Task: estimate the hybrid DFT (HSE06) result for the (B_Al + S_N) complex in wurtzite aluminum nitride (charge 0, spin 1/2, about Cs symmetry, nucleus: Al with 4 N at 1.88 to 1.92 Å, 2.49 Å from the atom with the most spin, mean of 2 alike) (remark: this charge is never the stable one; the isotropic part lacks core polarization).
Answer: isotropic hyperfine parameter a for ²⁷Al -10.1 MHz and ²⁷Al anisotropic hyperfine constant b (A∥ = a + 2b) 5.44 MHz